Computed values

Cl replacing S (4-fold site) in monoclinic NaAsS2 (space group Cc) (1/16 substitution) was studied in SCAN, where its net spin moment of the cell equals 1 μB and its largest spin moment on one atom equals 0.296 μB. Mo replacing Ti in ilmenite-type zinc metatitanate (1/8 substitution) was studied in v2-sregTM, where its net spin moment of the cell equals 2 μB and its largest spin moment on one atom equals 1.474 μB. Ni replacing Co in rhombohedral Cr2CoGaO6 (space group R3) (x_Ni = 14.3%) was studied in WC, where its net spin moment of the cell equals 43 μB and its largest spin moment on one atom equals 2.729 μB. Vanadium replacing Ga (site 2 of 2) in gamma-gallium monoselenide (space group R3m) (x_V = 7.14%) was studied in SCAN+rVV10, where its net spin moment of the cell equals 2 μB and its largest spin moment on one atom equals 2.003 μB. A neutral O vacancy in Ac2MnO2Se2 (space group P-1) (28-atom cell) was studied in DFT-PBEsol, where its net spin moment of the cell equals 0.000 μB and its largest spin moment on one atom equals 3.920 μB. A neutral vacancy on the Y sublattice (site 2 of 2) in monoclinic Y2ScInN4 (space group C2/m) (32-atom supercell) was studied in DFT-PBEsol (remark: doubtful: the cell isn't fully relaxed), where its net spin moment of the cell equals 2.299 μB and its largest spin moment on one atom equals 0.340 μB. Within r2SCAN+rVV10, Bi replacing Po in tetragonal K5CoPoO2 (space group P4/mmm) (1/4 substitution) is found to have a net spin moment of the cell of 9 μB and a largest spin moment on one atom of 1.895 μB. Neutral antisite Ca on the Ge sublattice in monoclinic calcium metagermanate (space group C2/c) (40-atom supercell) was studied in DFT-PBEsol (remark: doubtful: two programs disagree under PBEsol), where its net spin moment of the cell equals 0.000 μB.